First-principles data

| Compound | System | Theory | Remark | Result |
|---|---|---|---|---|
| wurtzite Zn0.67Mg0.33O with Sn on 4.17% of the cation sites and compensating vacancies on 4.17% of the cation sites | stress-free, one quasi-random Zn28Mg16Sn2O48 cell, single domain | PBEsol | not checked against measurements; functionals disagree widely | piezoelectric coefficient e33 2.35 C/m² |
| wurtzite GaN with 8.33% Sc on the cation sublattice | (0001) layer biaxially strained by +2%, one quasi-random Ga44Sc4N48 structure, one polar domain | r2SCAN | not checked against measurements | piezoelectric coefficient e33 1.27 C/m²; piezoelectric coefficient e31 -0.26 C/m²; piezoelectric coefficient e15 -0.16 C/m²; substrate-clamped piezoelectric coefficient (e31,f) -0.65 C/m² |
| Al-doped polar orthorhombic Hf0.5Zr0.5O2 (Pca2₁) with Al on 6.25% of cation sites and charge-compensating vacancies on 1.56% of O sites | (111) layer strained biaxially by -2%, random alloy modelled by a single Hf15Zr15Al2O63 SQS, no domain walls, long axis as 1 and polarization direction as 3, fluorite taken as the nonpolar reference | r2SCAN+rVV10 | not checked against measurements; the polar phase is strongly distorted | piezoelectric coefficient e33 -1.10 C/m²; piezoelectric coefficient e31 0.43 C/m²; piezoelectric coefficient e32 -1.76 C/m²; piezoelectric coefficient e15 0.11 C/m²; piezoelectric coefficient e24 2.79 C/m² |
| Sr-doped polar orthorhombic Hf0.25Zr0.75O2 (Pca2₁) with Sr on 3.12% of cation sites and charge-compensating vacancies on 1.56% of O sites | zero stress, single Zr24Hf7SrO63 SQS, single domain, axis 1 ∥ long axis, axis 3 ∥ P (fluorite reference) | r2SCAN+rVV10 | not checked against measurements | piezoelectric coefficient e33 -1.56 C/m²; piezoelectric coefficient e31 -1.48 C/m²; piezoelectric coefficient e32 -1.86 C/m²; piezoelectric coefficient e15 -0.24 C/m²; piezoelectric coefficient e24 0.63 C/m² |
| wurtzite GaN with Mg on 25% of the cation sites and W on 8.33% of the cation sites | stress-free, one quasi-random Ga32Mg12W4N48 cell, single domain | LDA | not checked against measurements; the gap is narrow, which makes responses unsure | piezoelectric coefficient e33 1.12 C/m²; piezoelectric coefficient e31 -0.40 C/m²; piezoelectric coefficient e15 -0.30 C/m²; substrate-clamped piezoelectric coefficient (e31,f) -0.80 C/m² |
| wurtzite AlN with 33.3% Gd on the cation sublattice | (0001) layer biaxially strained by +1%, one quasi-random Al32Gd16N48 structure, one polar domain | r2SCAN+rVV10 | not checked against measurements | piezoelectric coefficient e33 1.99 C/m²; piezoelectric coefficient e31 -0.73 C/m²; piezoelectric coefficient e15 -0.38 C/m²; substrate-clamped piezoelectric coefficient (e31,f) -1.72 C/m² |
| wurtzite AlN with Mg on 8.33% of the cation sites and Ge on 8.33% of the cation sites | stress-free, one quasi-random Al40Mg4Ge4N48 cell, single domain | PBEsol | not checked against measurements | piezoelectric coefficient e33 1.53 C/m²; piezoelectric coefficient e31 -0.61 C/m²; piezoelectric coefficient e15 -0.35 C/m²; substrate-clamped piezoelectric coefficient (e31,f) -1.09 C/m² |
| Lu,Nb-codoped polar orthorhombic HfO2 (Pca2₁) with 3.12% Lu and 3.12% Nb on the cation sites | zero stress, single Hf30LuNbO64 SQS, single domain, axis 1 ∥ long axis, axis 3 ∥ P (fluorite reference) | HSE06 | not checked against measurements | piezoelectric coefficient e33 -1.31 C/m²; piezoelectric coefficient e31 -2.03 C/m²; piezoelectric coefficient e32 -1.46 C/m²; piezoelectric coefficient e15 -0.33 C/m²; piezoelectric coefficient e24 0.57 C/m² |
| polar orthorhombic (Pca21) Hf0.5Zr0.5O2 with B on 12.5% of the cation sites and compensating vacancies on 3.12% of the O sites | stress-free, one quasi-random Hf14Zr14B4O62 cell, single domain, axis 1 the long one and 3 along the polarization as counted from fluorite | r2SCAN | not checked against measurements | piezoelectric coefficient e33 -0.96 C/m²; piezoelectric coefficient e31 -1.47 C/m²; piezoelectric coefficient e32 -0.76 C/m²; piezoelectric coefficient e15 -0.24 C/m²; piezoelectric coefficient e24 0.28 C/m² |
| Al,V-codoped polar orthorhombic HfO2 (Pca2₁) with 3.12% Al and 3.12% V on the cation sites | zero stress, single Hf30AlVO64 SQS, single domain, axis 1 ∥ long axis, axis 3 ∥ P (fluorite reference) | PBEsol | not checked against measurements | piezoelectric coefficient e33 -1.51 C/m²; piezoelectric coefficient e31 -2.56 C/m²; piezoelectric coefficient e32 -1.69 C/m²; piezoelectric coefficient e15 -0.45 C/m²; piezoelectric coefficient e24 0.82 C/m² |
| Gd-doped polar orthorhombic Hf0.5Zr0.5O2 (Pca2₁) with Gd on 6.25% of cation sites and charge-compensating vacancies on 1.56% of O sites | (111) layer strained biaxially by -1%, random alloy modelled by a single Hf15Zr15Gd2O63 SQS, no domain walls, long axis as 1 and polarization direction as 3, fluorite taken as the nonpolar reference | r2SCAN+rVV10 | not checked against measurements | piezoelectric coefficient e33 -1.63 C/m²; piezoelectric coefficient e31 -1.12 C/m²; piezoelectric coefficient e32 -1.63 C/m²; piezoelectric coefficient e15 -0.15 C/m²; piezoelectric coefficient e24 0.68 C/m² |
| Bi-doped polar orthorhombic Hf0.5Zr0.5O2 (Pca2₁) with Bi on 12.5% of cation sites and charge-compensating vacancies on 3.12% of O sites | zero stress, single Hf14Zr14Bi4O62 SQS, single domain, axis 1 ∥ long axis, axis 3 ∥ P (fluorite reference) | PBEsol | not checked against measurements | piezoelectric coefficient e33 -1.64 C/m²; piezoelectric coefficient e31 -1.79 C/m²; piezoelectric coefficient e32 -1.84 C/m²; piezoelectric coefficient e15 -0.48 C/m²; piezoelectric coefficient e24 0.68 C/m² |
| wurtzite Al0.67Sc0.33N with As on 4.17% of the anion sites | stress-free, one quasi-random Al32Sc16N46As2 cell, single domain | r2SCAN | not checked against measurements | piezoelectric coefficient e33 1.95 C/m²; piezoelectric coefficient e31 -0.58 C/m²; piezoelectric coefficient e15 -0.24 C/m²; substrate-clamped piezoelectric coefficient (e31,f) -1.51 C/m² |
| polar orthorhombic (Pca21) Hf0.5Zr0.5O2 with Dy on 12.5% of the cation sites and compensating vacancies on 3.12% of the O sites | stress-free, one quasi-random Hf14Zr14Dy4O62 cell, single domain, axis 1 the long one and 3 along the polarization as counted from fluorite | r2SCAN+rVV10 | not checked against measurements; functionals disagree widely | piezoelectric coefficient e33 -0.76 C/m² |
| wurtzite AlN with C and O substituting for 2.08% and 2.08% of the anions, respectively | Al48CN46O supercell, cell relaxed to zero stress, no domain walls | HSE06 | not checked against measurements | piezoelectric coefficient e33 1.38 C/m²; piezoelectric coefficient e31 -0.62 C/m²; piezoelectric coefficient e15 -0.30 C/m²; substrate-clamped piezoelectric coefficient (e31,f) -1.03 C/m² |
| wurtzite AlN with B on 16.7% of the cation sites | (0001) film at +2% biaxial strain, one quasi-random Al40B8N48 cell, single domain | LDA | not checked against measurements | piezoelectric coefficient e33 2.03 C/m²; piezoelectric coefficient e31 -0.48 C/m²; piezoelectric coefficient e15 -0.01 C/m²; substrate-clamped piezoelectric coefficient (e31,f) -1.20 C/m² |